* Ag2PtF6 (space group R-3), +2.25% shear strain between [1-100] and [0001]: r2SCAN total energy per atom referenced to zero strain 0.232 meV/atom, tangential stress 0.235 GPa
* B2NP (space group Pmc2_1), -3.6% biaxial strain in the (100) plane: PET-OMAD-S (machine-learned potential) total energy per atom referenced to zero strain 47.03 meV/atom, mean in-plane normal stress in the tension-positive convention -25.06 GPa
* In2Al2PSb3 (space group R3m), -2% biaxial strain in the (0001) plane: PET-OMat-S (machine-learned potential) total energy per atom referenced to zero strain 6.986 meV/atom, mean in-plane normal stress in the tension-positive convention -1.862 GPa
* Rb2BiSbO4 (space group C2), +3% uniaxial strain along [100], other dimensions held: PBEsol total energy per atom referenced to zero strain 2.623 meV/atom, uniaxial stress (+ tensile, − compressive) 1.292 GPa
* Ga2AlP3 (space group P3m1), +2% biaxial strain in the (0001) plane: PBEsol total energy per atom referenced to zero strain 8.961 meV/atom, mean in-plane normal stress in the tension-positive convention 3.614 GPa
* RbCdCl3 (rubidium cadmium trichloride) (space group P6_3/mmc), +1.5% biaxial strain in the (10-10) plane: PET-OMat-S (machine-learned potential) total energy per atom referenced to zero strain 1.209 meV/atom, mean in-plane normal stress in the tension-positive convention 0.404 GPa
* wurtzite CdS (space group P63mc), -1% uniaxial strain along [0001]: PBEsol total energy per atom referenced to zero strain 0.499 meV/atom, uniaxial stress (+ tensile, − compressive) -0.641 GPa
* MgAl2GeN4 (space group I-42m), -1.5% biaxial strain in the (100) plane: SevenNet-0 (machine-learned potential) total energy per atom referenced to zero strain 3.634 meV/atom, mean in-plane normal stress in the tension-positive convention -3.504 GPa
* Cs2KRbAu4Se4 (space group Imm2), -2% uniaxial strain along [100]: MACE-MPA-0 (machine-learned potential) (remark: doubtful: it relaxed to a cell whose proportions differ from the given one's by over 8%) total energy per atom referenced to zero strain 1.842 meV/atom, uniaxial stress (+ tensile, − compressive) -0.806 GPa
* MgAg2SiTe4 (space group I-42m), -3% biaxial strain in the (100) plane: SG4 total energy per atom referenced to zero strain 6.533 meV/atom, mean in-plane normal stress in the tension-positive convention -1.132 GPa
* K2TlCl3 (space group Immm), +1.5% biaxial strain in the (100) plane, other dimensions held: LDA total energy per atom referenced to zero strain 2.390 meV/atom, mean in-plane normal stress in the tension-positive convention 0.848 GPa
* MnIr2 (space group Cmmm), +3.6% uniaxial strain along [010], other dimensions held: SevenNet-l3i5 (machine-learned potential) total energy per atom referenced to zero strain 21.03 meV/atom, uniaxial stress (+ tensile, − compressive) 13.03 GPa
* rutile tin(IV) oxide (space group P4_2/mnm), +2% biaxial strain in the (100) plane, other dimensions held: rigid-ion Morse (force field) total energy per atom referenced to zero strain 14.07 meV/atom, mean in-plane normal stress in the tension-positive convention 8.988 GPa
* Rb3NbSeTe3 (space group R3m), -1.2% biaxial strain in the (0001) plane: PET-MAD-S 1.6 (machine-learned potential) total energy per atom referenced to zero strain 0.828 meV/atom, mean in-plane normal stress in the tension-positive convention -0.262 GPa
* MgCu2SiS4 (space group Pmn21), +1.5% biaxial strain in the (001) plane: LDA total energy per atom referenced to zero strain 3.748 meV/atom, mean in-plane normal stress in the tension-positive convention 2.253 GPa
* Se4O9 (space group R-3), -2% biaxial strain in the (0001) plane: MACE-MPA-0+D3(BJ) (machine-learned potential) total energy per atom referenced to zero strain 3.779 meV/atom, mean in-plane normal stress in the tension-positive convention -2.415 GPa
* MgSnN2 (magnesium tin nitride) (space group I-42d), -2% uniaxial strain along [100]: PBEsol total energy per atom referenced to zero strain 1.462 meV/atom, uniaxial stress (+ tensile, − compressive) -1.538 GPa
* SrCu2O2 (space group I4_1/amd), +2% uniaxial strain along [001], other dimensions held: rigid-ion Morse (force field) (remark: doubtful: it relaxed to a cell whose proportions differ from the given one's by over 8%) total energy per atom referenced to zero strain 3.118 meV/atom, uniaxial stress (+ tensile, − compressive) 3.477 GPa
* Hf3PbO8 (space group Immm), -3% biaxial strain in the (001) plane: r2SCAN total energy per atom referenced to zero strain 41.51 meV/atom, mean in-plane normal stress in the tension-positive convention -18.30 GPa
* GaBP2 (space group P-4m2), +1% uniaxial strain along [001], other dimensions held: r2SCAN total energy per atom referenced to zero strain 1.134 meV/atom, uniaxial stress (+ tensile, − compressive) 2.378 GPa
* double perovskite LiLa2NbO6, +1% biaxial strain in the (001) plane: r2SCAN total energy per atom referenced to zero strain 1.273 meV/atom, mean in-plane normal stress in the tension-positive convention 1.554 GPa
* MgPbSn2Te4 (space group P2/m), +4.5% biaxial strain in the (001) plane, other dimensions held: r2SCAN total energy per atom referenced to zero strain 36.17 meV/atom, mean in-plane normal stress in the tension-positive convention 3.696 GPa
* Cd3HgSb4As4 (space group R3m), +4.5% biaxial strain in the (0001) plane: r2SCAN+D3(BJ)+SOC (remark: doubtful) total energy per atom referenced to zero strain 24.07 meV/atom
* CdMgSSe (space group R3m), +1.5% biaxial strain in the (0001) plane, other dimensions held: PBEsol total energy per atom referenced to zero strain 4.290 meV/atom, mean in-plane normal stress in the tension-positive convention 1.758 GPa
* Mg2PbS3 (space group P-3m1), +1% biaxial strain in the (0001) plane: PBEsol+D3(BJ) total energy per atom referenced to zero strain 1.438 meV/atom, mean in-plane normal stress in the tension-positive convention 1.244 GPa
* K4H2ClBr (space group P2/m), +1.5% biaxial strain in the (001) plane: PBEsol+D3 total energy per atom referenced to zero strain 0.897 meV/atom, mean in-plane normal stress in the tension-positive convention 0.344 GPa
* SiC (carborundum) (space group P3m1), +3% biaxial strain in the (11-20) plane: Tersoff (force field) total energy per atom referenced to zero strain 30.68 meV/atom, mean in-plane normal stress in the tension-positive convention 15.36 GPa
* Sc3NiCu2 (space group Cmmm), -1.5% biaxial strain in the (001) plane: PET-OMat-S (machine-learned potential) total energy per atom referenced to zero strain 2.504 meV/atom, mean in-plane normal stress in the tension-positive convention -1.586 GPa
* SbNbO4 (space group Cmc21), -1.6% biaxial strain in the (001) plane: PBEsol total energy per atom referenced to zero strain 4.925 meV/atom, mean in-plane normal stress in the tension-positive convention -3.620 GPa
* Cd3HgS2Se2 (space group R3m), +3.38% shear strain between [0001] and [11-20]: Stillinger-Weber (force field) total energy per atom referenced to zero strain 2.730 meV/atom, tangential stress 0.979 GPa
* ZnO (space group F-43m), -2.4% uniaxial strain along [110], other dimensions held: LDA total energy per atom referenced to zero strain 4.823 meV/atom, uniaxial stress (+ tensile, − compressive) -5.603 GPa
* rhombohedral elemental antimony, -3% biaxial strain in the (10-10) plane: PET-OMAD-S (machine-learned potential) total energy per atom referenced to zero strain 12.08 meV/atom, mean in-plane normal stress in the tension-positive convention -2.245 GPa